Simulation summary

Crystal & Symmetry & Case & Functional & Remark & Result \\
\hline
NiCoFeF$_6$ & #102 & - & r2SCAN+U & - & max. phonon frequency 534 cm⁻¹; frequency of the highest longitudinal optical (LO) mode at the Γ point 534 cm⁻¹; first moment of the normalized phonon density of states 274 cm⁻¹; Debye temperature from the first moment of the phonon density of states 525 K; max. phononic bandgap width 0 cm⁻¹; ZPE 50.9 meV atom⁻¹ \\
Rb2KHoF6 & P21/c & - & r²SCAN & without LO-TO splitting & highest Γ-point phonon frequency 479 cm⁻¹ \\
Chevrel-phase Mo$_3$S$_4$ & - & at 600 K & r²SCAN & - & phonon thermal conductivity (κ$_{ph}$) 2.8 W m⁻¹ K⁻¹; κ$_{lat}$ without phonon-isotope scattering 2.8 W m⁻¹ K⁻¹; κ$_{ph}$ with boundary scattering for 100 nm grains 2.1 W m⁻¹ K⁻¹; phononic thermal diffusivity 1.3 mm²/s; constant-volume heat capacity 2.07 MJ/(m³ K); anharmonic phonon line width in % of frequency (heat-capacity-weighted average) 2.0 \\
Sr2LaSbO6 & P21/c & - & r²SCAN & - & ε$_∞$ 3.78; ionic contribution to the dielectric constant 14.0; RI 1.94; optical anisotropy Δn 0.017; reflectivity below the band gap 0.103; electronic polarizability α$_e$ 17.3 Å³ per formula unit \\
Ba$_2$NBr & #166 & hole transport & r2SCAN + SOC & The undoped crystal's own electrons and holes change the coefficient by 10 μV/K or more up to 10¹⁸ per cm³ at 900 K, and the second set's often at heavier doping and lower temperature too. Those values hang on the gap, and on giving electrons and holes the same relaxation time. r2SCAN usually makes a gap too narrow. HSE06 gives these bands a gap of 1.90 eV & 900 K Seebeck coefficient when doped to 1e+18 carriers per cubic centimeter 494 μV/K; 900 K Seebeck coefficient when doped to 1e+19 carriers per cubic centimeter 613 μV/K; 900 K Seebeck coefficient when doped to 1e+20 carriers per cubic centimeter 419 μV/K; 900 K Seebeck coefficient when doped to 1e+21 carriers per cubic centimeter 224 μV/K \\
Ni-diopside (CaNiSi$_2$O$_6$) & - & - & r2SCAN+U & - & max. phonon frequency 1143 cm⁻¹; frequency of the highest longitudinal optical (LO) mode at the Γ point 1117 cm⁻¹; first moment of the normalized phonon density of states 468 cm⁻¹; Debye temperature from the first moment of the phonon density of states 897 K; max. phononic bandgap width 159 cm⁻¹; ZPE 87.0 meV atom⁻¹ \\
Co5Ni4 & I4/mmm & - & GGA-PBEsol & - & current-weighted MFP at 300 K 69 nm; spin polarisation of the current towards the majority spin 95 % \\
Al$_2$SiO$_4$F$_2$ & #62 & - & r²SCAN & without LO-TO splitting & highest Γ-point phonon frequency 1013 cm⁻¹ \\
Sr$_2$Zn$_3$As$_2$O$_2$ & #139 & - & r²SCAN & - & static ε$_r$ 22.7 \\
P$_2$Se$_2$O$_9$ & #9 & - & r²SCAN & - & ε$_∞$ 3.97; ionic contribution to the dielectric constant 27.3; RI 1.99; optical anisotropy Δn 0.161; reflectivity below the band gap 0.110; electronic polarizability α$_e$ 18.4 Å³ per formula unit \\
BaIrP & P213 & - & r²SCAN & - & TCR at 300 K 0.38 % per K; volume resistivity at 77 K 8.1 micro-ohm cm; 8 nm wire resistivity at 300 K along the best of three axes 95 micro-ohm cm; current-weighted MFP at 300 K 7.1 nm; Drude lifetime τ$_D$ at T = 300 K 15 fs; electronic thermal conductivity LσT at 300 K (Wiedemann–Franz) 13 W m⁻¹ K⁻¹ \\
Ba$_2$CaC$_6$O$_6$N$_6$ & #148 & - & r²SCAN & - & vibrational contribution to the free energy at 50 K 120 meV atom⁻¹; vibrational contribution to the free energy at 100 K 118 meV atom⁻¹; vibrational contribution to the free energy at 200 K 110 meV atom⁻¹; vibrational contribution to the free energy at 298 K 96 meV atom⁻¹; vibrational contribution to the free energy at 600 K 28 meV atom⁻¹; vibrational contribution to the free energy at 1000 K -109 meV atom⁻¹ \\
CuAu-ordered In$_{0.5}$Ga$_{0.5}$P & #115 & - & r²SCAN & signs depend on the cell's orientation & lattice-mediated part of the Pockels coefficient r$_{51}$ -0.58 pm/V; lattice-mediated part of the Pockels coefficient r$_{13}$ -0.69 pm/V \\
MgBe$_2$S$_3$ & #9 & - & r²SCAN & signs depend on the cell's orientation & piezoelectric strain coefficient d$_{31}$ 0.2 pC/N; piezoelectric strain coefficient d$_{32}$ 0.2 pC/N; piezoelectric strain coefficient d$_{33}$ -0.9 pC/N; piezoelectric strain coefficient d$_{35}$ -1.8 pC/N \\
MgMn$_2$O$_8$ & #164 & - & r2SCAN+rVV10 & - & average volume per atom 13.0 Å3/atom \\
GeTe$_2$ & #122 & - & r2SCAN + SOC & The undoped crystal's own electrons and holes change the coefficient by 10 μV/K or more up to 10¹⁹ per cm³ at 600 K and up to 10²⁰ at 900 K, and the second set's often at heavier doping and lower temperature too. Those values, of which some even have their sign reversed, hang on the gap, and on giving electrons and holes the same relaxation time. r2SCAN usually makes a gap too narrow. HSE06 gives these bands a gap of 0.61 eV & undoped Seebeck coefficient at 300 K -26 μV/K; undoped Seebeck coefficient at 600 K -38 μV/K; undoped Seebeck coefficient at 900 K -33 μV/K \\